Computed values

| compound | system | theory | remark | free energy of reaction (each gas at 1 bar, 25 °C) [eV] | free energy of reaction (each gas at 1 bar, 400 °C) [eV] | free energy of reaction (each gas at 1 bar, 900 °C) [eV] |
|---|---|---|---|---|---|---|
| As2Se3 with an amorphous structure | reaction As-Se + HF → As-F + H-Se of one molecule with one As-Se bond, single reaction site picked for a low TS: breaking bond 2.49 Å, first shell of attacked As 3 Se, first shell of leaving Se 2 As, angle at leaving atom 90° | r2SCAN+rVV10 | this method missed its lab check on reaction energies; a learned potential made the glass | 0.70 | 1.21 | 1.86 |
| LaAlO3 with an amorphous structure | reaction Al-O + HF → Al-F + H-O of one molecule with one Al-O bond, at one 1.78 Å bond between the attacked Al (bonded to 4 O) and the leaving O (bonded to 3 Al and 1 La, at 91°, 92° and 175° to the bond), selected for its low transition state | r2SCAN+rVV10 | this method missed its lab check on reaction energies; a learned potential made the glass; other bonds change too; the search is unsure in glasses with a metal; the molecule falls apart with no barrier; the attacked bond doesn't fully break | -1.13 | -0.54 | 0.21 |
| hydrogenated amorphous silicon-carbon alloy (a-SiC:H) with 42 at.% H (model composition Si40C44H60) | reaction Si-Si + H2S → Si-SH + H-Si of one molecule with one Si-Si bond, for cleavage of one typical 2.31 Å bond between the Si under attack (bound to 1 H, 2 C, 1 Si) and the departing Si (bound to 2 C, 2 Si, at 103°, 113° and 114° to that bond) | r2SCAN+rVV10 | this method missed its lab check on reaction energies; the glass is a bond-switching model | 1.64 | 2.29 | 3.10 |
| borophosphosilicate glass with three B and two P to 14 Si (modelled as Si28B6P4O75) | reaction P-O + H2S → P-SH + H-O of one molecule with one P-O bond, at one 1.56 Å bond picked as typical, with the attacked P bonded to 4 O, and the leaving O to 1 P and 1 Si at an angle of 134° to the bond | r2SCAN+rVV10 | this method missed its lab check on reaction energies; the glass is a bond-switching model | 1.30 | 1.91 | 2.68 |
| amorphous SiOₓ with x = 1.75 (modelled as Si40O70) | reaction Si-O + H2 → Si-H + H-O of one molecule with one Si-O bond, at one 1.65 Å bond picked for a low transition state, with the attacked Si bonded to 2 O and 2 Si, and the leaving O to 2 Si at an angle of 146° to the bond | r2SCAN+rVV10 | this method missed its lab check on reaction energies; the glass is a bond-switching model | 1.71 | 2.15 | 2.75 |
| Hf2Si2O5N2 with an amorphous structure | reaction Si-O + HCl → Si-Cl + H-O of one molecule with one Si-O bond, one typical site, d(Si–O) = 1.7 Å, attacked Si bound to 3 O + 1 N, leaving O to 2 Si + 1 Hf, ∠(attacked–leaving–neighbor) = 121°, 127° | r2SCAN+rVV10 | this method missed its lab check on reaction energies; a learned potential made the glass; other bonds change too; the search is unsure in glasses with a metal; the molecule splits at another bond first | 3.48 | 4.09 | 4.87 |
| amorphous GeSe2 | reaction Se-Se + HBr → Se-Br + H-Se of one molecule with one Se-Se bond, at one 2.34 Å bond picked for a low transition state and for a low product, with the attacked Se bonded to 1 Se and 1 Ge, and the leaving Se to 1 Se and 1 Ge at an angle of 101° to the bond | r2SCAN+rVV10 | this method missed its lab check on reaction energies; a learned potential made the glass; counted from a lower form of the glass | 0.35 | 0.89 | 1.57 |